formula & case & theory & remark & lowest principal static dielectric constant & intermediate principal static relative permittivity & highest principal value of the static permittivity tensor \\
\hline
Ca$_2$TiO$_4$ member of the Ruddlesden-Popper homologous series & stress-free, space group Pbca, the ideal Ruddlesden-Popper cell's axes a ≤ b, single domain at 0 K and fixed strain & r2SCAN+rVV10 with PBEsol's Born charges and ε∞ & this method missed its lab check & 18.1 & 61.6 & 85.3 \\
SrTiO$_3$ perovskite with 2 Ga on Ti sites and 1 oxygen vacancy per 8 f.u. & lowest arrangement found, stress-free, space group Pmm2, pseudocubic axes a ≤ b ≤ c, single domain at 0 K and fixed strain & DFT (LDA) & the same calculation in r2SCAN+rVV10 missed its lab check; functionals disagree over twofold along one direction; the cell is polar, so this may be a frozen ferroelectric's response; omits the quantum motion that keeps real SrTiO3 non-polar & 86.5 & 91.6 & 215 \\
perovskite-type SrTiO$_3$/SrZrO$_3$ superlattice with (111) interfaces & 3 and 1 cation planes in turn, stress-free, space group P-1, pseudocubic axes a ≤ b ≤ c, single domain at 0 K and fixed strain & DFT-PBEsol & the same calculation in r2SCAN+rVV10 missed its lab check; omits the quantum motion that keeps real SrTiO3 non-polar & 169 & 417 & 1610 \\
SrTiO$_3$ with the perovskite structure & (111) film at +3% biaxial strain, space group Cc, pseudocubic axes a ≤ b ≤ c, single domain at 0 K and fixed strain & DFT (LDA) & the same calculation in r2SCAN+rVV10 missed its lab check; the cell is polar, so this may be a frozen ferroelectric's response; omits the quantum motion that keeps real SrTiO3 non-polar & 77.4 & 102 & 310 \\
a (001) superlattice of rutile TiO2 and HfO2 & 7 and 1 cation planes in turn, stress-free, space group Pmna, the ideal rutile cell's axes a ≤ b, single domain at 0 K and fixed strain & DFT-PBEsol & the same calculation in r2SCAN+rVV10 missed its lab check; undoped rutile TiO2 comes out much too soft & 155 & 173 & 338 \\
rutile TiO$_2$ with 1 Ga_Ti and 1 Li_i per 8-f.u. cell & lowest arrangement found, stress-free, space group P-1, the ideal rutile cell's axes a ≤ b, single domain at 0 K and fixed strain & r2SCAN+rVV10 with PBEsol's Born charges and ε∞ & this method missed its lab check; a very soft mode makes the permittivity uncertain along one axis; functionals disagree over twofold along one direction; undoped rutile TiO2 comes out much too soft & 107 & 143 & 235 \\
perovskite CaTiO3 with 1 Y for Ti and 1 Ta for Ti in 8 formula units & lowest arrangement found, stress-free, space group P1, pseudocubic axes a ≤ b ≤ c, single domain at 0 K and fixed strain & DFT-PBEsol & the same calculation in r2SCAN+rVV10 missed its lab check; the cell is polar, so this may be a frozen ferroelectric's response; r2SCAN+rVV10 overestimates undoped CaTiO3's permittivity & 85.9 & 118 & 186 \\
perovskite-type SrTiO$_3$/BaZrO$_3$ superlattice with (001) interfaces & 2 and 2 cation planes in turn, stress-free, space group Pc, pseudocubic axes a ≤ b, single domain at 0 K and fixed strain & r2SCAN+rVV10 with PBEsol's Born charges and ε∞ & this method missed its lab check; the cell is polar, so this may be a frozen ferroelectric's response; omits the quantum motion that keeps real SrTiO3 non-polar & 27.5 & 36.7 & 49.0 \\